Calculated properties

compound & space group & method & net magnetic moment μ [μB/atom] \\
\hline
Ni$_{9}$O$_{10}$ & P$\bar{1}$, no. 2 & r²SCAN+U & 0.00 \\